Simulation summary

According to PBEsol, WNb2TaO8 (#2) (remark: doubtful: the cell and its end members may not have kept one structure) has an alloy formation enthalpy from the C2/m parent compounds Nb3WO8 and Ta3WO8 of -0.759 meV per atom.